amorphous InGaZnO_x (In/Ga/Zn molar ratio 10/1/1), O atom (bonded to 3 In and 1 Ga; 3.12 Å from the defect) at an O vacancy holding one H (charge -1; as H on metal; the missing O was bonded to 2 In and 1 Ga; nearest metals Ga at 2.0 Å, In at 2.7 Å, In at 3.0 Å, In at 3.1 Å and In at 3.4 Å) | HSE06 on r2SCAN geometries (remark: such values missed their lab check; a learned potential made the glass; it may ionize in a larger cell; metals trap two of the electrons, and in HSE06 such forms are almost never as stable as charge +1; includes a lasting rearrangement of the glass) | quadrupole coupling C_Q of ¹⁷O 3.81 MHz
amorphous InGaZnO_x (In/Ga/Zn molar ratio 2/1/2), O atom (bonded to 2 In and 1 Ga at 1.79 to 2.09 Å), pristine, quenched model 4 | r2SCAN with semicore states (remark: such values missed their lab check; a learned potential made the glass) | quadrupole coupling C_Q of ¹⁷O 5.20 MHz
amorphous In-Ga-Zn oxide (In:Ga:Zn = 4:2:3), O atom (bonded to 2 In and 2 Zn; 2.64 Å from the defect) at an O vacancy holding one H (charge +1; as H on metal; the missing O was bonded to 2 In and 1 Zn; nearest metals In at 2.0 Å, Zn at 2.1 Å, In at 2.1 Å, Ga at 3.5 Å and In at 3.5 Å) | HSE06 on r2SCAN geometries (remark: such values missed their lab check; a learned potential made the glass) | quadrupole coupling C_Q of ¹⁷O 1.69 MHz
amorphous InGaZnO4 (cooled at 270 K/ps), O atom (bonded to 1 Ga and 2 Zn; to 2 Ga and 2 Zn without the defect; 3.16 Å from the defect) at an O vacancy (charge +2; the missing O was bonded to 1 In, 1 Ga and 1 Zn; nearest metals Zn at 2.1 Å, In at 2.5 Å, Ga at 3.0 Å, Ga at 3.1 Å and Ga at 3.5 Å) | LAK on r2SCAN geometries (remark: such values missed their lab check; a learned potential made the glass) | quadrupole coupling C_Q of ¹⁷O 4.59 MHz
amorphous indium gallium oxide with an atomic In:Ga ratio of 3:1, O atom (bonded to 2 In and 1 Ga; 3.64 Å from the defect) at an O vacancy holding two H (charge 0; as two H on metals; the missing O was bonded to 3 In; nearest metals In at 1.9 Å, In at 2.1 Å, In at 2.1 Å, In at 3.7 Å and In at 3.7 Å) | DFT-r2SCAN (remark: such values missed their lab check; a learned potential made the glass) | quadrupole coupling C_Q of ¹⁷O 5.20 MHz | field-gradient asymmetry η 0.55
amorphous InGaZnO_x (In/Ga/Zn molar ratio 1/3/2), O atom (bonded to 3 Ga at 1.86 to 2.05 Å), pristine, quenched model 5 | HSE06 on r2SCAN geometries (remark: such values missed their lab check; a learned potential made the glass; the sign means little, as η is near 1) | quadrupole coupling C_Q of ¹⁷O 4.72 MHz
amorphous InGaZnO_x (In/Ga/Zn molar ratio 3/1/1), O atom (bonded to 3 In; 3.95 Å from the defect) at an O vacancy (charge 0; the missing O was bonded to 2 In and 1 Ga; nearest metals Ga at 1.6 Å, In at 1.9 Å, In at 2.6 Å, In at 3.5 Å and In at 3.7 Å) | HSE06 on r2SCAN geometries (remark: such values missed their lab check; a learned potential made the glass; it may ionize in a larger cell) | quadrupole coupling C_Q of ¹⁷O -3.27 MHz
amorphous gallium zinc oxide with an atomic Ga:Zn ratio of 1:2, O atom (bonded to 1 Ga and 3 Zn; 3.38 Å from the defect) at interstitial H (charge +1; as a hydroxyl; nearest metals Zn at 2.3 Å, Zn at 2.4 Å, Ga at 2.5 Å, Zn at 2.5 Å and Zn at 2.6 Å) | LAK on r2SCAN geometries (remark: such values missed their lab check; a learned potential made the glass) | quadrupole coupling C_Q of ¹⁷O 3.04 MHz
amorphous InGaZnO_x (In/Ga/Zn molar ratio 2/1/1), O atom (neighbours Zn at 1.93 Å (which has 4 O), Zn at 1.95 Å (4 O), In at 2.14 Å (6 O), Ga at 2.16 Å (5 O); 3.12 Å from the defect) at an O vacancy (charge 0; the missing O was bonded to 1 Ga and 2 Zn; nearest metals Ga at 1.6 Å, Zn at 1.6 Å, Zn at 2.8 Å, Zn at 3.0 Å and Zn at 3.3 Å) | DFT-r2SCAN (remark: such values missed their lab check; a learned potential made the glass) | quadrupole coupling C_Q of ¹⁷O 1.81 MHz | field-gradient asymmetry η 0.84
am-Ga$_2$O$_3$, O atom (bonded to 3 Ga at 1.86 to 2.09 Å), pristine, quenched model 3 | r2SCAN with semicore states (remark: such values missed their lab check; a learned potential made the glass) | quadrupole coupling C_Q of ¹⁷O 6.34 MHz
amorphous indium zinc oxide with an atomic In:Zn ratio of 1:1, O atom (bonded to 3 In and 1 Zn; 3.92 Å from the defect) at an O vacancy holding one H (charge -1; as H on metal; the missing O was bonded to 4 In; nearest metals In at 1.9 Å, In at 2.1 Å, In at 2.3 Å, In at 2.6 Å and Zn at 3.1 Å) | LAK on r2SCAN geometries (remark: such values missed their lab check; a learned potential made the glass; it may ionize in a larger cell; metals trap two of the electrons, and in HSE06 such forms are almost never as stable as charge +1) | quadrupole coupling C_Q of ¹⁷O -2.08 MHz
amorphous InGaZnO_x (In/Ga/Zn molar ratio 2/1/3), O atom (bonded to 2 In and 1 Ga; 3.75 Å from the defect) at interstitial H (charge +1; as a hydroxyl; nearest metals Zn at 2.5 Å, Zn at 2.5 Å, In at 2.7 Å, Zn at 2.7 Å and In at 3.0 Å) | LAK on r2SCAN geometries (remark: such values missed their lab check; a learned potential made the glass) | quadrupole coupling C_Q of ¹⁷O 3.91 MHz